Simulation summary

Compound  Space group  Case  Method  Remark  Work function [eV]
Ga1 Li1 Pt1 Zr1  F-43m  (110) surface plane, 4.4 Å film  PBEsol  -  3.33
Ga1 Nb6 Pt1  I4/mmm  (100) surface plane, 7.1 Å film  HSE12s  -  4.58
orthorhombic Ti₃Sn  -  (010) surface plane, 15.6 Å film  PBEsol  -  4.06
B1 Br3 Cl2 Sc4  C2/m  (010) surface plane, 7.2 Å film  TM  -  2.87
Al1 Co1 Rh1 Zn1  F-43m  (110) surface plane, 4.1 Å film  HSE12s  -  4.38
Ta2WGe3Si3  C2  (001) surface, 13.2 Å film  r²SCAN  -  4.19
Pd4 Rh1 Y5  P4/mmm  (101) surface plane, 10.1 Å film  r2SCAN+rVV10  -  3.61
As1 Ba1 Bi1 Cu1  P4/nmm  (100) surface plane, 4.4 Å film  HSE06  doubtful  4.16
Ta1 Ti1 W2  F-43m  (110) surface plane, 11.2 Å film  HSE12s+SOC  -  4.78
Ag2 Hf1 Ti1  P4mm  (110) surface plane, 4.7 Å film  r²SCAN  -  4.04
PtNi3  C2/m  (010) surface, 3.9 Å film  HSE06  -  4.37
Au3 Cu1  Pmmn  (100) surface plane, 11.6 Å film  TASK  -  4.78
Nb1 V4 W5  P4/mmm  (110) surface plane, 6.5 Å film  r²SCAN  -  4.85
stannite Cu₂FeSnS₄  -  (100) surface plane, 5.4 Å film  r²SCAN  not the ground state  5.59
Ba5 In2 Zn1  -  film with its surfaces parallel to the (010) planes, about 7 Å thick (on the ordered crystal's own axes)  HSE06  -  2.16
L21 YAu₂In  -  (110) surface plane, 9.7 Å film  r2SCAN+SOC  -  3.87
Ag2 Ba3 Sn2  C2/m  (010) surface plane, 9.9 Å film  r2SCAN+SOC  -  2.61
Ba1 Ca6  R-3  (10-10) surface plane, 9.5 Å film  AM05  -  1.33
Ba1 Ge1 Rh1 Sr1  R3m  (11-20) surface plane, 4.3 Å film  r²SCAN  -  2.53
Al5 Co1  P-3m1  (10-10) surface plane, 12.1 Å film  optB88-vdW  -  3.90
Ga1 Hf2 Ni4 Zn1  -  film with its surfaces parallel to the (10-10) planes, about 10 Å thick, with Co for the outermost Ni  HSE06  doubtful  3.70
Ca2 Mg1 Sr2  I4/mmm  (110) surface plane, 14.7 Å film  rMGGAC  doubtful: the run may have ended in a false, metastable or unconverged electronic or spin state  2.72
α-Nb₂C  Pnma  (010) surface plane, 6.1 Å film  PBEsol  -  3.53
Ir1 Pd1 Rh1  P-3m1  (10-10) surface plane, 9.4 Å film  r2SCAN+SOC  -  5.07